{"compound": "Im-3m W(110) on F-43m ZrCoBi(110)", "method": "r²SCAN+rVV10 with HSE06 band edges", "remark": "this method failed a lab check: a barrier's change between two metals on one substrate", "n-type barrier height [eV]": 0.13, "p-type barrier height [eV]": 1.17}